DFT results

Si: the Si(001) surface with 1 C and 2 O added, structure cc2365 / PBEsol / relative energy (starting structure = 0) -0.11 eV
HfO2: polar orthorhombic HfO2 with 5 H added, in charge state +1, structure 84aa35 / PBEsol / relative energy (starting structure = 0) 0.09 eV